First-principles data

Q: What does GGA-PBE give for Ti3WGe3Si5 in P2?
A: The average DOS within approximately ±0.4 eV of the Fermi level is 0.341 states/eV per atom.

Q: What does GGA-PBEsol give for 2H-InCuO$_2$ (remark: doubtful)?
A: The directional harmonic mean hole mass ⟨1/m$_h$*⟩⁻¹ is 2.658 m_0.